DFT results

According to PBEsol, CdZnSeTe [P3m1, trigonal] has a lowest optical phonon frequency at Γ (imaginary shown as negative) of 23.50 cm^-1.
At the LDA level, PdSn₂ [Pnnm, orthorhombic] shows a lowest optical phonon frequency at Γ (imaginary shown as negative) of 41.47 cm^-1.
At the BLYP level, Zr2In [I4/mmm] shows a lowest optical phonon frequency at Γ (imaginary shown as negative) of 82.29 cm^-1.
According to PBEsol, BaCdAl [I4/mmm, tetragonal] (at the lattice parameters of BaMgAl) has a lowest optical phonon frequency at Γ (imaginary shown as negative) of 61.85 cm^-1.